First-principles data

* scandium mononitride, (001) film, around 11 angstroms thick, outermost scandium swapped out for indium: DFT-PBEsol CBM depth below vacuum 4.03 eV
* (10-10) hexagonal indium(III) nitride surface, 12.4-Å-thick slab: rSCAN CBM depth below vacuum 5.03 eV; vs observed: InN (P63mc): electron affinity 5.8 eV (approximate)
* Sn2GeSe6 (C2/m), sheet, thickness 1 layer: revTPSS CBM depth below vacuum 5.46 eV
* Mo3S4Se2, point defect Va(S)⁰ (site 2 of 4) in a sheet, 27-atom simulation cell: HSE06@PBE CBM depth below vacuum 4.11 eV
* (10-10) alpha-disodium disulfide surface (P-62m), 11.1-Å-thick slab: DFT-HSE06 CBM depth below vacuum 2.98 eV
* Bi2Se3 (Pnma), (100) surface, 17.5 Å film: DFT (LDA) CBM depth below vacuum 4.58 eV
* boron nitride (P-6m2), sheet, number of layers: 4: rSCAN (remark: doubtful) CBM depth below vacuum 1.25 eV; vs observed: BN (cubic, F-43m): electron affinity -0.3 eV
* wulfenite (lead(II) molybdate) (I4_1/a), (001) surface plane, 9.0-Å-thick slab: DFT-PBEsol CBM depth below vacuum 4.47 eV
* Janus PtSSe (P3m1), sheet, 3 layers: DFT-r2SCAN (remark: doubtful) CBM depth below vacuum 5.83 eV
* germanium monotelluride, sheet: DFT-PBEsol CBM depth below vacuum 3.47 eV
* ordered Hf0.5Ti0.5SSe (Pm), sheet, thickness 1 layer: DFT-PBE CBM depth below vacuum 5.45 eV
* (110) zinc-blende gallium(III) arsenide surface (F-43m), 10.2-Å-thick slab: DFT (LDA) CBM depth below vacuum 4.24 eV; vs observed: electron affinity 4.13 eV (single crystal, (110) face, 298 K, cleaved surface)
* (11-20) ordered Mg0.5Zn0.5Se surface (P3m1), 4.1-Å-thick slab: DFT-PBEsol CBM depth below vacuum 3.34 eV
* (110) chalcopyrite copper gallium selenide surface, 7.9-Å-thick slab: DFT-r2SCAN CBM depth below vacuum 3.86 eV; vs observed: CuGaSe2 (I-42d): electron affinity 4 eV
* B3P2N (Cmcm), sheet, number of layers: 2: DFT-HSE06 CBM depth below vacuum 3.89 eV
* (010) SnGeSi4 surface (Imm2), slab thickness 6.1 Å, H-passivated: DFT-HSE06 CBM depth below vacuum 3.21 eV
* HfPtS4 (P2/m), sheet, number of layers: 3: DFT-HSE06 (remark: doubtful: the cells may differ in a second way, such as a distortion that only some of them made, so their differences needn't come from the stated change) CBM depth below vacuum 4.95 eV
* (001) zinc tin trioxide surface (C2/m), 18.0-Å-thick slab: DFT-PBE CBM depth below vacuum 6.32 eV
* (100) alpha-cristobalite-like carbon dioxide surface, 4.0-Å-thick slab: DFT-PBEsol CBM depth below vacuum 3.38 eV
* ordered GeS0.5Se0.5, point defect Va(Se)⁰ in a sheet, 32-atom simulation cell: DFT-r2SCAN (remark: doubtful) CBM depth below vacuum 3.67 eV
* (110) ordered Mg0.5Cd0.5S surface (P4/mmm), 8.0-Å-thick slab: DFT-PBE CBM depth below vacuum 4.58 eV
* TlI, (110) film, about 15 Å thick, with K for the outermost Tl: DFT-PBEsol CBM depth below vacuum 3.15 eV
* ordered In0.5Ga0.5Se0.5Te0.5 (P3m1), sheet, number of layers: 2: HSE06@PBE (remark: doubtful) CBM depth below vacuum 4.04 eV
* ordered W0.5Mo0.5Se2 (C2/m), sheet, thickness 1 layer: optB88-vdW CBM depth below vacuum 3.82 eV